{"compound": "Mn1 P1 Rh1", "space_group": "Pnma", "method": "r2SCAN", "magnetic moment on the manganese atom [μ_B]": 3.56, "magnetic moment on the rhodium atom [μ_B]": -0.11, "magnetic moment on the phosphorus atom [μ_B]": -0.12}
{"compound": "Au1 Cr1 Cu1 Mn1", "space_group": "I-4m2", "method": "r2SCAN", "magnetic moment on the chromium atom [μ_B]": -3.53, "magnetic moment on the manganese atom [μ_B]": 3.94}
{"compound": "Cr2 Ni5 Rh5", "space_group": "C2/m", "method": "r2SCAN", "magnetic moment on the chromium atom [μ_B]": -2.60}
{"compound": "Fe1 O8 V3", "space_group": "C2", "method": "r²SCAN+U", "magnetic moment on the iron atom [μ_B]": 3.76}
{"compound": "Ag2 F8 Sr1 Tl1", "space_group": "P2/m", "method": "r2SCAN", "magnetic moment on the silver atom [μ_B]": 0.33}
{"compound": "Ca1 Fe1 P1", "space_group": "P4/nmm", "method": "r²SCAN+rVV10", "magnetic moment on the iron atom [μ_B]": 2.87, "magnetic moment on the phosphorus atom [μ_B]": 0.06}
{"compound": "CoPt3", "space_group": "P4/mmm", "expt.": "CoPt3 (L1_2 ordered, Pm-3m): ordered moment 1.64 μB (for Co, bulk, chemically ordered, polarized neutron scattering)", "method": "r2SCAN", "magnetic moment on the cobalt atom [μ_B]": 2.26}
{"compound": "Cl6 Cs2 Na1 Ni1", "space_group": "P-3m1", "method": "r²SCAN+U+rVV10", "magnetic moment on the nickel atom [μ_B]": 1.37, "magnetic moment on the chlorine atom [μ_B]": -0.05}
{"compound": "C14H18Cl4MoN2", "space_group": "C2/m", "method": "r²SCAN+rVV10", "magnetic moment on the molybdenum atom [μ_B]": 1.18}
{"compound": "Ca1 Fe1 Y3", "space_group": "Pm-3m", "method": "r2SCAN", "magnetic moment on the calcium atom [μ_B]": 0.05, "magnetic moment on the yttrium atom [μ_B]": 0.16, "magnetic moment on the iron atom [μ_B]": -1.55}
{"compound": "MnTiMoO6", "space_group": "P42nm", "method": "r²SCAN+U", "magnetic moment on the manganese atom [μ_B]": 3.45, "magnetic moment on the titanium atom [μ_B]": 0.07, "magnetic moment on the molybdenum atom [μ_B]": 0.57}
{"compound": "Ba3 Ir2 Lu1 O9", "space_group": "P63/mmc", "method": "r2SCAN", "magnetic moment on the iridium atom [μ_B]": 0.18}